interstitial C near the nitrided SiO2/4H-SiC(11-20) interface, 0.1 Å into the amorphous SiO2 from interface 2, bonded to 1 H + 1 N + 1 Si at charge +2, bonded to 1 O + 2 Si at charge -2 by TASK (remark: one site in one model; one charge is only metastable; the defect moves or rebonds away from this site; the same calculation in HSE06 missed its lab check) => transition level above valence band of 4H-SiC (+2/+1) -0.14 eV, transition level above valence band of 4H-SiC (+1/0) -0.23 eV